{"formula": "AlInBi4Se8", "sg": "P2/m", "xc": "hybrid DFT (HSE06)", "DOS near EF (about ±0.4 eV) [states/eV per atom]": 0.293}
{"formula": "cubic dichromium phosphide", "sg": "#225", "xc": "DFT-PBEsol", "DOS near EF (about ±0.4 eV) [states/eV per atom]": 1.208, "spin polarization around the Fermi energy [%]": 42.99, "G_VRH [GPa]": 43.63, "Hill-averaged Young's modulus [GPa]": 120.3, "largest normal-mode wavenumber at the simulation cell's Brillouin-zone center [cm⁻¹]": 418.7, "largest single-site spin moment (m_max) [μ_B]": 1.557}
{"formula": "trigonal Ag2Sb4Sr3Zn2", "sg": "#164", "xc": "hybrid DFT (HSE06)", "DOS near EF (about ±0.4 eV) [states/eV per atom]": 0.043}
{"formula": "CaLaGdCu6", "sg": "P6/mmm", "xc": "DFT (r2SCAN)", "DOS near EF (about ±0.4 eV) [states/eV per atom]": 0.578, "spin polarization around the Fermi energy [%]": 5.20, "largest normal-mode wavenumber at the simulation cell's Brillouin-zone center [cm⁻¹]": 221.0, "largest single-site spin moment (m_max) [μ_B]": 7.242, "total-energy difference E − E(ordered P-6m2) [meV atom⁻¹]": 0.384}
{"formula": "rhombohedral Co3Nb", "sg": "#166", "xc": "optB86b-vdW", "DOS near EF (about ±0.4 eV) [states/eV per atom]": 1.104}
{"formula": "Ag2Cu2O3", "sg": "I41/amd", "xc": "DFT-PBEsol", "remark": "doubtful", "DOS near EF (about ±0.4 eV) [states/eV per atom]": 0.422, "largest single-site spin moment (m_max) [μ_B]": 0.146}
{"formula": "trigonal Nb2O9Pb3Ti", "sg": "#164", "xc": "DFT (r2SCAN)", "DOS near EF (about ±0.4 eV) [states/eV per atom]": 0.307}
{"formula": "monoclinic Sc4SeZr", "sg": "#15", "xc": "DFT-PBEsol", "DOS near EF (about ±0.4 eV) [states/eV per atom]": 1.073}